Computed values

Task: estimate the r²SCAN with HSE06 band edges result for Li on Zr's site in Pb2ZrTiO6 (space group R3m) (with the pure elements as reservoirs) (remark: not checked against measurements).
Answer: formation energy (EF = Eg/2) 5.21 eV and q minimizing the formation energy E_f(q) at EF = Eg/2 above the VBM -3 e

Task: estimate the rev-vdW-DF2 with HSE06 band edges result for vanadium (V, which isn't a vacancy) on Zr's site in ZrSiO4 (space group I41/amd) (with the pure elements as reservoirs) (remark: not checked against measurements).
Answer: formation energy (EF = Eg/2) 5.39 eV and q minimizing the formation energy E_f(q) at EF = Eg/2 above the VBM 0.00 e

Task: estimate the HSE06 result for a Bi atom occupying a Ga lattice site in ordered Ga0.875Al0.125As (space group No. 216) (an ordered alloy, on the 4a site with 4 As neighbours at a mean 2.46 Å, with the pure elements as reservoirs) (remark: not checked against measurements).
Answer: formation energy (EF = Eg/2) 2.63 eV, q minimizing the formation energy E_f(q) at EF = Eg/2 above the VBM 1 e, charge-state +2 formation energy (EF at the VB maximum) 1.49 eV, charge-state +1 formation energy (EF at the VB maximum) 1.89 eV and charge-state 0 formation energy (EF at the VB maximum) 2.78 eV

Q: What does r²SCAN+rVV10 with HSE06 band edges give for Mo at an interstitial site in rock-salt lead selenide (space group No. 225) (with the pure elements as reservoirs) (remark: a lower state may be missing; not checked against measurements)?
A: The formation energy (EF = Eg/2) is 2.84 eV and the q minimizing the formation energy E_f(q) at EF = Eg/2 above the VBM is 3 e.

Task: estimate the rev-vdW-DF2 with HSE06 band edges result for Zn at an interstitial site in ordered GeSe0.75S0.25 (space group No. 2) (an ordered alloy, with the pure elements as reservoirs) (remark: a lower state may be missing; not checked against measurements).
Answer: formation energy (EF = Eg/2) 0.96 eV and q minimizing the formation energy E_f(q) at EF = Eg/2 above the VBM 2 e

Task: estimate the r²SCAN with HSE06 band edges result for In on Al's site in rhombohedral LaAlO3 (space group R-3c) (with the pure elements as reservoirs) (remark: not checked against measurements).
Answer: formation energy (EF = Eg/2) 5.53 eV and q minimizing the formation energy E_f(q) at EF = Eg/2 above the VBM 0.00 e

Q: What does HSE06 give for a Li atom occupying a Sb lattice site in rhombohedral antimony telluride (space group No. 166) (with the pure elements as reservoirs) (remark: an unsure finite-size correction; not checked against measurements)?
A: The formation energy (EF = Eg/2) is -1.81 eV, the q minimizing the formation energy E_f(q) at EF = Eg/2 above the VBM is -2 e and the charge-state -2 formation energy (EF at the VB maximum) is -1.34 eV.

Q: What does r²SCAN with HSE06 band edges give for a Cl atom occupying a Se lattice site in ordered ZnSe0.25S0.75 (space group No. 215) (an ordered alloy, with the pure elements as reservoirs) (remark: not checked against measurements)?
A: The formation energy (EF = Eg/2) is -0.18 eV and the q minimizing the formation energy E_f(q) at EF = Eg/2 above the VBM is 1 e.

Task: estimate the r²SCAN with HSE06 band edges result for a Pd atom occupying a Mg lattice site in ordered Mg0.125Zn0.875Se (space group No. 216) (an ordered alloy, with the pure elements as reservoirs) (remark: not checked against measurements).
Answer: formation energy (EF = Eg/2) 3.69 eV and q minimizing the formation energy E_f(q) at EF = Eg/2 above the VBM 0.00 e

Task: estimate the r²SCAN with HSE06 band edges result for a Cu atom occupying a Zr lattice site in ordered Hf0.5Zr0.5O2 (space group No. 65) (with the pure elements as reservoirs) (remark: not checked against measurements).
Answer: formation energy (EF = Eg/2) 9.33 eV and q minimizing the formation energy E_f(q) at EF = Eg/2 above the VBM -2 e

Q: What does r²SCAN with HSE06 band edges give for a Re atom occupying a Ga lattice site in ordered Ga0.75Al0.25P (space group No. 215) (an ordered alloy, with the pure elements as reservoirs) (remark: not checked against measurements)?
A: The formation energy (EF = Eg/2) is 2.69 eV and the q minimizing the formation energy E_f(q) at EF = Eg/2 above the VBM is 0.00 e.

Task: estimate the rev-vdW-DF2 with HSE06 band edges result for a Cr atom occupying a Ce lattice site in ceria (CeO2) (space group No. 225) (with the pure elements as reservoirs) (remark: not checked against measurements).
Answer: formation energy (EF = Eg/2) 6.31 eV and q minimizing the formation energy E_f(q) at EF = Eg/2 above the VBM 2 e

Task: estimate the rev-vdW-DF2 with HSE06 band edges result for a Sc atom occupying an Al lattice site in B3 aluminum phosphide (with the pure elements as reservoirs) (remark: not checked against measurements).
Answer: formation energy (EF = Eg/2) -0.10 eV and q minimizing the formation energy E_f(q) at EF = Eg/2 above the VBM 0.00 e

Task: estimate the HSE06 result for an Ag atom occupying a Ge lattice site in hexagonal germanium dioxide (with the pure elements as reservoirs) (remark: not checked against measurements).
Answer: formation energy (EF = Eg/2) 9.07 eV, q minimizing the formation energy E_f(q) at EF = Eg/2 above the VBM -1 e, charge-state +1 formation energy (EF at the VB maximum) 7.15 eV, charge-state -1 formation energy (EF at the VB maximum) 11.86 eV, charge-state -2 formation energy (EF at the VB maximum) 16.11 eV and charge-state -3 formation energy (EF at the VB maximum) 21.25 eV

Q: What does rev-vdW-DF2 with HSE06 band edges give for a B atom occupying an Al lattice site in ordered In0.25Al0.75P (space group No. 215) (an ordered alloy, with the pure elements as reservoirs) (remark: not checked against measurements)?
A: The formation energy (EF = Eg/2) is 1.86 eV and the q minimizing the formation energy E_f(q) at EF = Eg/2 above the VBM is 0.00 e.

Q: What does r²SCAN+rVV10 with HSE06 band edges + a polaron self-interaction correction give for As at an interstitial site in zinc telluride (space group No. 216) (with the pure elements as reservoirs) (remark: a lower state may be missing; not checked against measurements)?
A: The formation energy (EF = Eg/2) is 3.06 eV and the q minimizing the formation energy E_f(q) at EF = Eg/2 above the VBM is 0.00 e.

Q: What does HSE06 give for Te on S's site in wurtzite CdS (space group P63mc) (with the pure elements as reservoirs) (remark: not checked against measurements)?
A: The formation energy (EF = Eg/2) is 0.78 eV, the q minimizing the formation energy E_f(q) at EF = Eg/2 above the VBM is 0.00 e and the charge-state 0 formation energy (EF at the VB maximum) is 0.78 eV.

Task: estimate the HSE06 result for Ag at an interstitial site in ordered AlSb0.5As0.5 (space group No. 115) (an ordered alloy, with the pure elements as reservoirs) (remark: a lower state may be missing; not checked against measurements).
Answer: formation energy (EF = Eg/2) 1.19 eV, q minimizing the formation energy E_f(q) at EF = Eg/2 above the VBM 1 e and charge-state +1 formation energy (EF at the VB maximum) 0.51 eV

Task: estimate the HSE06 result for interstitial Na in rhombohedral BaTiO3 (space group R3m) (with the pure elements as reservoirs) (remark: a lower state may be missing; not checked against measurements).
Answer: formation energy (EF = Eg/2) 1.95 eV, q minimizing the formation energy E_f(q) at EF = Eg/2 above the VBM 1 e and charge-state +1 formation energy (EF at the VB maximum) -0.12 eV

Task: estimate the HSE06 result for Al at an interstitial site in alpha-molybdenum trioxide (space group No. 62) (with the pure elements as reservoirs) (remark: a lower state may be missing; not checked against measurements).
Answer: formation energy (EF = Eg/2) -6.45 eV, q minimizing the formation energy E_f(q) at EF = Eg/2 above the VBM 3 e, charge-state +3 formation energy (EF at the VB maximum) -11.73 eV, charge-state +2 formation energy (EF at the VB maximum) -9.54 eV, charge-state +1 formation energy (EF at the VB maximum) -7.08 eV and charge-state 0 formation energy (EF at the VB maximum) -4.42 eV

Task: estimate the r²SCAN+rVV10 with HSE06 band edges result for a Ru atom occupying a Cd lattice site in ordered Mg0.75Cd0.25Te (space group No. 215) (an ordered alloy, with the pure elements as reservoirs) (remark: not checked against measurements).
Answer: formation energy (EF = Eg/2) 3.24 eV and q minimizing the formation energy E_f(q) at EF = Eg/2 above the VBM 0.00 e

Q: What does rev-vdW-DF2 with HSE06 band edges give for a Sr atom occupying a Cd lattice site in zinc-blende cadmium telluride (with the pure elements as reservoirs) (remark: not checked against measurements)?
A: The formation energy (EF = Eg/2) is -1.53 eV and the q minimizing the formation energy E_f(q) at EF = Eg/2 above the VBM is 0.00 e.

Task: estimate the HSE06 result for Ta at an interstitial site in ordered Mg0.5Zn0.5Se (space group No. 115) (an ordered alloy, with the pure elements as reservoirs) (remark: a lower state may be missing; a hybrid suits this metal reservoir poorly; not checked against measurements).
Answer: formation energy (EF = Eg/2) 3.30 eV, q minimizing the formation energy E_f(q) at EF = Eg/2 above the VBM 2 e, charge-state +3 formation energy (EF at the VB maximum) -0.24 eV, charge-state +2 formation energy (EF at the VB maximum) 0.36 eV, charge-state +1 formation energy (EF at the VB maximum) 2.52 eV and charge-state 0 formation energy (EF at the VB maximum) 5.28 eV

Q: What does r²SCAN with HSE06 band edges give for a Cd atom occupying an Al lattice site in magnesium aluminate spinel (with the pure elements as reservoirs) (remark: not converged with the cell's size; not checked against measurements)?
A: The formation energy (EF = Eg/2) is 6.40 eV and the q minimizing the formation energy E_f(q) at EF = Eg/2 above the VBM is -1 e.

Task: estimate the HSE06 result for Pd on Al's site in GaAl3P4 (space group P-43m) (an ordered alloy, with the pure elements as reservoirs) (remark: a hybrid suits this metal reservoir poorly; not checked against measurements).
Answer: formation energy (EF = Eg/2) 2.66 eV, q minimizing the formation energy E_f(q) at EF = Eg/2 above the VBM -1 e, charge-state +1 formation energy (EF at the VB maximum) 2.29 eV, charge-state 0 formation energy (EF at the VB maximum) 2.75 eV, charge-state -1 formation energy (EF at the VB maximum) 3.81 eV and charge-state -2 formation energy (EF at the VB maximum) 5.66 eV

Task: estimate the rev-vdW-DF2 with HSE06 band edges result for interstitial Fe in wurtzite BeO (space group P63mc) (with the pure elements as reservoirs) (remark: a lower state may be missing; not checked against measurements).
Answer: formation energy (EF = Eg/2) 9.47 eV and q minimizing the formation energy E_f(q) at EF = Eg/2 above the VBM 1 e

Q: What does HSE06 give for Li at an interstitial site in zinc-blende indium antimonide (with the pure elements as reservoirs) (remark: an unsure finite-size correction; a lower state may be missing; not checked against measurements)?
A: The formation energy (EF = Eg/2) is -0.85 eV, the q minimizing the formation energy E_f(q) at EF = Eg/2 above the VBM is 1 e and the charge-state +1 formation energy (EF at the VB maximum) is -1.03 eV.

Q: What does rev-vdW-DF2 with HSE06 band edges give for an Ag atom occupying a Pb lattice site in galena (lead sulfide) (space group No. 225) (with the pure elements as reservoirs) (remark: not checked against measurements)?
A: The formation energy (EF = Eg/2) is 1.09 eV and the q minimizing the formation energy E_f(q) at EF = Eg/2 above the VBM is -1 e.

Task: estimate the r²SCAN with HSE06 band edges result for a Li atom occupying an Al lattice site in luzonite-type Ga0.75Al0.25As (an ordered alloy, with the pure elements as reservoirs) (remark: not checked against measurements).
Answer: formation energy (EF = Eg/2) 1.08 eV and q minimizing the formation energy E_f(q) at EF = Eg/2 above the VBM -2 e

Q: What does rev-vdW-DF2 with HSE06 band edges give for Pd at an interstitial site in CuAu-I Ga0.5Al0.5As (an ordered alloy, with the pure elements as reservoirs) (remark: a lower state may be missing; not checked against measurements)?
A: The formation energy (EF = Eg/2) is 1.02 eV and the q minimizing the formation energy E_f(q) at EF = Eg/2 above the VBM is 0.00 e.

Q: What does rev-vdW-DF2 with HSE06 band edges give for a Ge atom occupying a Te lattice site in BiSbTe3 (space group No. 10) (an ordered alloy, on the 2n site with 1 Sb + 2 Bi neighbours at a mean 3.04 Å, with the pure elements as reservoirs) (remark: an unsure finite-size correction; not checked against measurements)?
A: The formation energy (EF = Eg/2) is 1.12 eV and the q minimizing the formation energy E_f(q) at EF = Eg/2 above the VBM is -2 e.

Task: estimate the rev-vdW-DF2 with HSE06 band edges result for a Cd atom occupying an As lattice site in α-arsenic triselenide (on the 4e site with 3 Se neighbours at a mean 2.42 Å, with the pure elements as reservoirs) (remark: not checked against measurements).
Answer: formation energy (EF = Eg/2) 0.10 eV and q minimizing the formation energy E_f(q) at EF = Eg/2 above the VBM -1 e